formula  symmetry  case  functional  remark  result
Hf2Zr5C3N4  Cm  -  GGA-PBEsol  -  DOS within ~0.4 eV of EF 0.230 states/eV per atom
ScFe4Ga  F-43m  -  HISS  -  DOS within ~0.4 eV of EF 0.273 states/eV per atom; spin polarization around the Fermi energy -13.08 %; maximum atom-resolved spin moment 3.037 μ_B
Zr6FeZn  C2/m  neutral Zr vacancy (12-fold site), 32-atom cell  r²SCAN+rVV10  -  DOS within ~0.4 eV of EF 1.016 states/eV per atom; spin polarization around the Fermi energy -3.81 %; total magnetic moment per cell 4.457 μ_B; maximum atom-resolved spin moment 2.203 μ_B
Mg2Pd5Ag3Au2  Cm  -  GGA-PBEsol  -  DOS within ~0.4 eV of EF 0.373 states/eV per atom; mixing energy relative to Mg2Pd5Au5 and Mg2Pd5Ag5 in the C2/m structure -13.18 meV per atom
Ti4Zn  I4/mmm  Ti_Zn[0], simulation box of 25 atoms  r²SCAN+D3(BJ)  -  DOS within ~0.4 eV of EF 1.232 states/eV per atom
rock-salt GaTe  -  Co_Ga, 1 out of 16  r²SCAN  -  DOS within ~0.4 eV of EF 0.382 states/eV per atom
Ag6Al5  Cm  Pb_Al (next to 4 Ag and 8 Al), 1 out of 15  r²SCAN-L  -  DOS within ~0.4 eV of EF 0.323 states/eV per atom
Y2RhNi3Ga4  C222  Hg substituting for Ga (site 1 of 3), 1 in 12  GGA-PBEsol  -  DOS within ~0.4 eV of EF 0.603 states/eV per atom
Hf2TaSe6  -  V_Se[0] (next to 3 Hf) in a sheet, simulation box of 27 atoms  r²SCAN  doubtful  DOS within ~0.4 eV of EF 0.365 states/eV per atom
TaW2S6  Cm  P_S (site 1 of 6), 1 out of 30  HSE12  doubtful: the average over energy may be far from the value at the Fermi level itself, and can even change the other way  DOS within ~0.4 eV of EF 0.190 states/eV per atom
KB6  Pm-3m  -  r²SCAN  -  DOS within ~0.4 eV of EF 0.231 states/eV per atom
Ta3Ru  P4/mmm  Au_Ru, 1 out of 8  v2-sregTM  -  DOS within ~0.4 eV of EF 0.599 states/eV per atom
Cs2MoBr6  Fm-3m  -  optPBE-vdW  -  DOS within ~0.4 eV of EF 0.431 states/eV per atom; spin polarization around the Fermi energy 99.82 %; maximum atom-resolved spin moment 1.680 μ_B
In3S4  Cmmm  -  r²SCAN-L  -  DOS within ~0.4 eV of EF 0.142 states/eV per atom
Ta10Nb3  P-1  -  GGA-PBEsol  -  DOS within ~0.4 eV of EF 1.326 states/eV per atom
ordered Mg3In0.5Al0.5  P4/mmm  Sn_Mg (next to 4 In and 8 Mg), 1 out of 24  MS1  -  DOS within ~0.4 eV of EF 0.407 states/eV per atom
SrCa5Zn6  C2/m  V_Ca[0] (site 3 of 3), simulation box of 36 atoms  GGA-PBEsol  -  DOS within ~0.4 eV of EF 0.735 states/eV per atom
Hf2WSi3C6  P3m1  Ga_Si (site 2 of 3), 1 out of 9  N12  -  DOS within ~0.4 eV of EF 0.203 states/eV per atom
IrGe4  P3_121  Mg_Ir, 1 out of 6  rev-vdW-DF2  -  DOS within ~0.4 eV of EF 0.295 states/eV per atom
V3C  Pnma  -  GGA-PBEsol  -  DOS within ~0.4 eV of EF 0.804 states/eV per atom; polycrystalline shear modulus in the Voigt-Reuss-Hill approximation 89.21 GPa; VRH-averaged elastic modulus E 239.2 GPa; VRH Poisson's ratio 0.341; longitudinal acoustic velocity (polycrystalline average) 7.590 km/s; isotropic aggregate VS 3.730 km/s
A15 Mo3Sn  Pm-3n  Ge_Mo, 1 out of 24  HSEsol  -  DOS within ~0.4 eV of EF 0.453 states/eV per atom
eta2-AlCu  C2/m  Ga_Cu (site 2 of 3), 6.67% Ga doping  HSE06  -  DOS within ~0.4 eV of EF 0.190 states/eV per atom
Ti5Ta3C4  R3m  Hf_Ti (site 1 of 3), 1 out of 20  HSE06  -  DOS within ~0.4 eV of EF 0.434 states/eV per atom
Sr2Ir4InGe3  P-4m2  -  r²SCAN  -  DOS within ~0.4 eV of EF 0.417 states/eV per atom